Computed values

* hexagonal NiAgS₂ [P6₃/mmc, #194], (112̄0) facet, 6.6 Å thick film: r2SCAN mean nearest-neighbour distance 2.223 angstrom, film thickness measured between the outermost atomic centers 5.055 angstrom, smallest interatomic separation 2.155 angstrom
* hexagonal ScSe (scandium monoselenide) [P6̄m2, #187], (112̄0) facet, 9.0 Å thick film: r2SCAN mean nearest-neighbour distance 2.667 angstrom, film thickness measured between the outermost atomic centers 7.659 angstrom, smallest interatomic separation 2.621 angstrom
* cubic Co₈N [Fm3̄m, #225], (111) facet, 4.1 Å thick film: PBEsol mean nearest-neighbour distance 1.957 angstrom, film thickness measured between the outermost atomic centers 2.029 angstrom, smallest interatomic separation 1.830 angstrom
* NiCu2Al [R3m], (11-20) surface, 6.5 Å film: r2SCAN mean nearest-neighbour distance 2.402 angstrom, film thickness measured between the outermost atomic centers 5.669 angstrom, smallest interatomic separation 2.312 angstrom
* tetragonal RuB (ruthenium monoboride) [I4₁md, #109], (110) facet, 6.0 Å thick film: r2SCAN mean nearest-neighbour distance 1.921 angstrom, film thickness measured between the outermost atomic centers 4.848 angstrom, smallest interatomic separation 1.735 angstrom
* cubic ZnCuLaMg [F4̄3m, #216], (110) facet, 4.9 Å thick film: r2SCAN mean nearest-neighbour distance 2.726 angstrom, film thickness measured between the outermost atomic centers 2.888 angstrom, smallest interatomic separation 2.696 angstrom
* Mo6Ag [Fmmm], (010) surface, 11.0 Å film: r2SCAN mean nearest-neighbour distance 2.640 angstrom, film thickness measured between the outermost atomic centers 9.137 angstrom, smallest interatomic separation 2.526 angstrom
* tetragonal Al₄Ni [I4/mmm, #139], (110) facet, 3.9 Å thick film: r2SCAN mean nearest-neighbour distance 2.544 angstrom, film thickness measured between the outermost atomic centers 2.117 angstrom, smallest interatomic separation 2.415 angstrom